- baddeleyite-type hafnia, Nb_Hf-Sc_Hf, charge -1, spin 1/2, about C1 symmetry, nucleus: Hf with 7 O at 2.02 to 2.26 Å, 3.39 Å from the atom with the most spin: HSE06 hybrid DFT Voronoi spin population of the atom 0.007 electrons, spin-up minus spin-down s occupation in the atom's PAW sphere 0.001 electrons, d-orbital spin population in the atom's PAW sphere 0.006 electrons
- the reaction Rh(CH2CHCH2)(CO)2* → Rh(CH2CHCH)(CO)2* + H* on Al/Rh-terminated RhAl(110) precovered with 5.9 CH3 per nm², 1.01 nm² cell: rev-vdW-DF2 (remark: this method missed its lab check on clean surfaces' barriers; the barrier may be too high, as the path starts above the reactants' lowest state; the layer rearranges into a higher form than its reference, and a lower one may exist) forward barrier Ea,fwd, referenced to the adsorbed reactant 1.82 eV, energy of the activated complex relative to the reactant in the gas phase -0.35 eV, change in transition-state energy from the clean surface, with both energies relative to the gas 1.52 eV
- the aqueous cleavage of the Ti-N bond of Ti(OH)3-NHTi(OH)3 (a cluster model of the oxidised surface of a nitride of Ti) by Cl⁻, 3 further explicit waters, etchant at 1 mol/L, a path on which the metal first binds the new group: ωB97M-V/SMD//B3LYP-D4 (remark: this method missed its lab check; the change with temperature is unreliable; the metal has fewer neighbors than in many solids, so may react far more easily than its film; the metal may hold too few waters; ωB97M-V's barriers on metals are below measured ones; forms with a further bridge, which can be much lower, were left out) Gibbs free energy of activation ΔG‡ at 80 °C for the greatest climb from the reactants or any previously reached minimum 32.1 kJ/mol, log10 of the Eyring rate constant per bond (s⁻¹) at 80 °C and 1 M etchant 8.1
- amorphous In-Ga-Zn-O (In:Ga:Zn = 1:2:1), O atom (bonded to 1 In, 1 Ga and 1 Zn; 3.09 Å from the defect) at an O vacancy (charge +2; the missing O was bonded to 2 In and 1 Ga; nearest metals Ga at 2.4 Å, In at 2.4 Å, In at 2.4 Å, Zn at 3.0 Å and In at 3.6 Å): HSE06 on r²SCAN geometries (remark: such values missed their lab check; a learned potential made the glass) C_Q(¹⁷O) 5.82 MHz
- gas-phase ligand-exchange reaction ReF6 + TiCl4 → ReClF5 + TiCl3F: ωB97X-D3(BJ) length of the newly formed Re–Cl bond in the first product 2.24 Å, MBO(Re–Cl) for the new bond in the first product 1.22, Hirshfeld charge q(Re) in the first product 0.84 e, r(Ti–F) for the bond formed in the second product 1.73 Å, Ti-F Mayer BO (bond formed, product 2) 1.03, Hirshfeld atomic charge of Ti in the second reaction product 0.52 e
- the reaction AlH(CH3)2* → AlH(CH3)* + CH3* on Al-terminated RuAl(100) precovered with 22.3 Ru per nm², 1.07 nm² cell: harmonic transition-state theory on r²SCAN+rVV10//rev-vdW-DF2 (remark: the same calculation in rev-vdW-DF2 missed its lab check on clean surfaces' barriers; a bond is so stretched that an adsorbate may be little more than its pieces; the program warned about an electronic state; an adsorbed state may be short-lived; it may split as it lands; the layer has a lower arrangement that the search missed; the layer is metastable; further bonds break past the saddle) log₁₀ of the forward rate constant kf (s⁻¹) at 200 °C 11.7, log₁₀ of the forward rate constant kf (s⁻¹) at 300 °C 11.9, log₁₀ of the forward rate constant kf (s⁻¹) at 400 °C 12.1
- α-cristobalite SiO2(101) with 4.9 single silanols per nm², band of the bend of OH bonded to Si and Y (one mode per cell) at the reacting site before the step Y-O-H* + HfCl4 → Y-O-HfCl3* + HCl (earlier: YCp3 binds at O-H and loses Cp as CpH, then H2O replaces the grafted group's Cp with OH, releasing CpH (twice)), 1.6 nm² cell: rev-vdW-DF2 (remark: not checked against measurements; one OH had gained or lost an atom beforehand, which the equation doesn't show) integrated IR absorption intensity per cell, polarised along the surface normal 45 km/mol
- C2H5 adsorbed on Rh(111) precovered with 1.9 (Cp) per nm², 1.57 nm² cell: optB88-vdW//rev-vdW-DF2 (remark: the same calculation in rev-vdW-DF2 missed its lab check on clean surfaces) E_form using CH4 gas and H2 gas as references 0.90 eV
- the gas-phase ion-pair formation e⁻ + WClBr4 → WClBr3⁺ + Br⁻ + e⁻: CCSD(T)//ωB97X-D3(BJ) (remark: not checked against measurements; some of this molecule's thresholds have a large triples correction) thermochemical threshold at 0 K 6.64 eV
- TiSi2 (titanium disilicide) [Fddd, No. 70], suspended 2.03 nm diameter [100]-oriented nanowire, axes chosen so that a < b < c, 111-atom Ti37Si74 repeat unit, axial transport at 300 K: RPBE on rescaled r²SCAN geometries (remark: not checked against measurements) G_ball 20.3 G₀, conductance per unit cross-section in the ballistic limit 0.474 ×10¹⁵ S/m², specific ballistic conductance (G/A) divided by its bulk value 0.717, conductivity relative to bulk at the same constant relaxation time 0.396
- Al(CH3)3* on Al3Ta(110) (Al-terminated) with 5.7 I per nm² pre-adsorbed, 1.4 nm² surface supercell: rev-vdW-DF2 (remark: the layer rearranges into a higher form than its reference, and a lower one may exist; it may split as it lands) q_Bader(ads) -0.02 e, ΔΦ (after minus before adsorption) -0.16 eV, highest harmonic vibrational frequency of the adsorbate 3072 cm-1
- amorphous In-Ga oxide (In:Ga = 2:1), O atom (neighbours In at 2.04 Å (which has 6 O), In at 2.09 Å (6 O), In at 2.18 Å (5 O)), defect-free, quenched sample 6, rearranged to a lower form, 1 eV broadening, energy scale calibrated to ZnO's measured peak: r²SCAN with half a core hole (remark: not checked against measurements; a learned potential made the glass) O K-edge absorption intensity at the top of peak 1 of 2 (as a cross section) 1.32 Mb, peak absorption cross section at the oxygen K edge (2nd peak out of 2) 0.87 Mb
- wurtzite aluminum nitride, Ca_Al-Ca_Al, charge-state-specific ground-state geometry: HSE06 hybrid DFT (remark: the spin is unsure; not checked against measurements) lowest diagonal component of the elastic dipole tensor in its principal axes, for charge state +1 and a Fermi level at the valence band edge (positive if it swells the crystal) 29.5 eV, intermediate principal value of the elastic dipole tensor (positive = expansive) for charge state +1, Fermi level at the VBM 32.6 eV, largest elastic dipole eigenvalue at charge +1, Fermi energy at the valence-band maximum (positive if the lattice expands) 34.1 eV
- Hf [P63/mmc], dissolved Mg: RPBE on r²SCAN geometries (remark: the same calculation in r2SCAN missed its lab check on differences between solutes) equilibrium vacancy-mechanism diffusion activation energy Q, measured from its lowest-energy site 3.16 eV
- Pb/Au(111) (single adatom): r²SCAN+rVV10 distance to the closest Au atom at the energetically most favorable site 2.79 Å, height above the topmost atom of the clean surface at the most stable adsorption site 2.19 Å, q_Bader at the most stable adsorption site 0.67 e, magnitude of the Hirshfeld atomic spin population N↑ − N↓ of the adatom at the minimum-energy site 0.00 Bohr magnetons, energy of the hcp hollow relative to the fcc hollow 0.079 eV
- Si(001)–Si4O5N2 interface, O atom (bonded to 2 Si at 1.61 to 1.67 Å with an angle of 168°; 4.8 Å from the defect's centre; 0.5 Å into the amorphous Si4O5N2 from the interface) at an O vacancy with added H (charge -1; 2.1 Å into the amorphous Si4O5N2 from the interface) in a stack: PBEsol ΔSCF on HSE06 geometries (remark: atoms' shifts narrowly missed their lab check; one small model of the interface) O 1s binding energy shift relative to the average inside the defect-free amorphous Si4O5N2 -1.17 eV, O 1s core-level shift in the initial-state approximation, relative to the average for atoms inside the amorphous Si4O5N2 in the absence of the defect -0.30 eV, O 1s CLS, screening part (ref. mean line inside defect-free a-Si4O5N2) -0.87 eV
- amorphous In-Ga-Zn-O (In:Ga:Zn = 5:1:3), O atom (bonded to 1 In, 1 Ga and 2 Zn; 3.05 Å from the defect) at an O vacancy with one H 3.0 Å away (charge -1; as H on metal; the missing O was bonded to 1 Ga and 2 Zn; the metals nearest to the vacant site are Ga at 1.6 Å, Zn at 1.7 Å, Zn at 2.0 Å, Zn at 3.0 Å and Zn at 3.2 Å): LAK on r²SCAN geometries (remark: such values missed their lab check; a learned potential made the glass; it may ionize in a larger cell; metals trap two of the electrons, and in HSE06 such forms are almost never as stable as charge +1) C_Q(¹⁷O) 2.11 MHz
- Ru(cyclo[CCHCHCHCHCH]) adsorbed on Ru/Si-terminated CsCl-type RuSi(110) precovered with 14.4 Si per nm², 0.97 nm² surface supercell: optB88-vdW//rev-vdW-DF2 (remark: the same calculation in rev-vdW-DF2 missed its lab check on clean surfaces; the surface itself rearranges) formation energy relative to Ru(s), CH4(g) and H2(g) 5.81 eV
- (CH3)3CN-precovered Mo(321) (3.0 (CH3)3CN per nm²) with adsorbed CH3OH, 1.67 nm² surface supercell: r²SCAN+rVV10//rev-vdW-DF2 (remark: the same calculation in rev-vdW-DF2 missed its lab check on clean surfaces; the layer has a lower arrangement that the search missed; the search may have missed a lower arrangement of the layer) E_ads (negative if bound) -1.05 eV
- the reaction SiH3Cl* → SiH2Cl* + H* on Si-terminated tetragonal MoSi2(112) precovered with 4.0 N(CH3)2 per nm², 1.24 nm² cell: r²SCAN+rVV10//rev-vdW-DF2 (remark: the same calculation in rev-vdW-DF2 missed its lab check on clean surfaces' barriers; it binds differently on the clean surface) change in transition-state energy from the clean surface, with both energies relative to the gas 0.38 eV
- 4H-silicon carbide, Cl substitutional on C paired with a vanadium substitutional on Si, 4H polytype, charge +2, spin 1, on the quasi-cubic site of C and the quasi-cubic site of Si, about C3v symmetry, nucleus: Si with 4 C at 1.89 to 1.96 Å, 4.37 Å from the atom with the most spin: r²SCAN on HSE06 geometries Voronoi spin population of the atom -0.002 electrons
- zircon (ZrSiO4), P_Si-Vac_Zr, charge -1, atom: O with 1 O at 1.49 Å and 1 Si at 1.70 Å, 1.9 Å from the defect: r²SCAN ΔSCF (remark: such values missed their lab check) initial-state contribution to the O 1s core-level shift relative to the perfect crystal 1.85 eV
- the reaction Al(CH3)3F* → Al(CH3)3* + F* on Pt(111): rev-vdW-DF2 Al-F bond length in the transition state (breaking bond) 2.71 Å, rigid-slab imaginary frequency at the first-order saddle point, given as a positive number 137 cm-1, net Bader charge of the adsorbate at the transition state 0.73 e, zero-point energy correction to the forward activation energy -0.05 eV
- GaN(10-10), with one NH2 on each top Ga and one H on each top N, band of the bend of NH bonded to three Ga (the higher in wavenumber of 2 such; one mode per cell) at the reacting site before the step N-H* + SiMe3(NMe2) → N-SiMe3* + HNMe2, 1.0 nm² cell: rev-vdW-DF2 vibrational frequency in the harmonic approximation 1025 cm-1
- ZB indium(III) phosphide, In_P, charge 0, spin 1, about C3v symmetry, nucleus: P with 4 In at 2.56 to 2.57 Å, 4.19 Å from the atom with the most spin, mean of 6 alike: r²SCAN on HSE06 geometries (remark: the isotropic part lacks core polarization) isotropic hfcc a(³¹P) 46.3 MHz, dipolar ³¹P hyperfine coupling T (A∥ = A_iso + 2T) 12.1 MHz
- edge-site SiHF-Si bond of a Si10 cluster model of H-terminated Si(100), oxidized in water by a H2O2 + NH3 mixture, 3 additional explicit water molecules, 1 M preassociated etchant, stepwise oxidation: r²SCAN-D4/SMD//B3LYP-D4 (remark: this method missed its lab check; the change with temperature is unreliable) log₁₀(k_TST/s⁻¹) per bond (80 °C, [preassociated etchant] = 1 M) 7.6
- amorphous In-Ga-Zn-O (In:Ga:Zn = 5:1:6), H atom (of a hydroxyl; nearest O at 0.971 and 2.13 Å; its O has Zn at 2.06 Å (which has 4 O), Zn at 2.31 Å (5 O), In at 2.42 Å (6 O)) at an O vacancy holding two H (charge +2; as one H on metal and a hydroxyl; the missing O was bonded to 4 Zn; nearest metals Zn at 1.9 Å, Zn at 1.9 Å, Zn at 2.0 Å, Zn at 2.0 Å and Ga at 3.6 Å): LAK on r²SCAN geometries (remark: such values missed their lab check, which had only other elements; a learned potential made the glass) C_Q (e²qQ/h) of ²H 0.283 MHz, electric field gradient asymmetry parameter 0.03
- IrAl [Pm-3m, No. 221], Br_i migration, HBr and H2 partial pressures of 1 bar each, dilute-solution approximation, compound formation neglected: RPBE + harmonic transition-state theory on rescaled r²SCAN geometries and vibrations (remark: not checked against measurements; the real crystal is probably full of vacancies, unlike this ideal one; the small cell strains the interstitial, raising its energy; the small cell strains the saddle, raising its energy) log10 permeability in atoms/(m·s) at 100 °C -140.4, log10 permeability in atoms/(m·s) at 400 °C -70.3, log10 permeability in atoms/(m·s) at 800 °C -37.7
- amorphous indium gallium oxide with an atomic In:Ga ratio of 3:1, In atom (bonded to 6 O; 2.97 Å from the defect) at interstitial H (charge -1; as a hydroxyl; nearest metals Ga at 2.4 Å, In at 2.6 Å, In at 2.7 Å, In at 2.8 Å and In at 2.9 Å): HSE06 on r²SCAN geometries (remark: such values missed their lab check, which had only other elements; a learned potential made the glass; metals trap two of the electrons, and in HSE06 such forms are almost never as stable as charge +1; includes a lasting rearrangement of the glass; the sign means little, as η is near 1) C_Q(¹¹⁵In) 243 MHz
- interstitial nitrogen near the interface between amorphous HfO2 and the underlying amorphous InGaZn4O7, 0.6 Å into the amorphous HfO2 from interface 2, bonded to 3 O at charge +5, bonded to 1 Hf + 1 In + 1 O + 1 Zn at charge -1: r2SCAN meta-GGA (remark: one site in one model; one charge is only metastable; includes a wider rearrangement of the stack; the defect moves or rebonds away from this site; not converged with the cell's size; the same calculation in HSE06 missed its lab check) (0/-1) charge transition level above the VBM of amorphous InGaZn4O7 1.48 eV
- amorphous In-Ga-Zn oxide (In:Ga:Zn = 2:1:3), Zn atom (bonded to 5 O; 3.80 Å from the defect) at an O vacancy holding one H (charge -1; as H on metal; the missing O was bonded to 2 In and 2 Zn; nearest metals Zn at 1.5 Å, In at 1.7 Å, Zn at 2.1 Å, In at 2.5 Å and In at 3.5 Å): r2SCAN meta-GGA (remark: such values missed their lab check; a learned potential made the glass; it may ionize in a larger cell; metals trap two of the electrons, and in HSE06 such forms are almost never as stable as charge +1) ⁶⁷Zn quadrupolar coupling constant C_Q -20.9 MHz, electric field gradient asymmetry parameter 0.65
- the gas-phase dissociative ionization e⁻ + Sc(iPr)Cl2 → Sc(iPr)Cl⁺ + Cl + 2 e⁻: PBE0-D3(BJ)//ωB97X-D3(BJ) (remark: not checked against measurements) thermochemical threshold at 0 K 11.09 eV